Computed values

We ran a collision-limit estimate on ωB97M(2)//PBE0-D3(BJ) on the gas-phase reaction Ti(NMe2)3(Me-amd) → Ti(NMe2)2(Me-amd) + NMe2 (Me-amd: N,N'-dimethylacetamidinato) (remark: not checked against measurements) and found that its log10(k∞,max/s⁻¹) at 200 °C is -10.8, its log10(k∞,max/s⁻¹) at 300 °C is -5.4 and its log10(k∞,max/s⁻¹) at 400 °C is -1.6.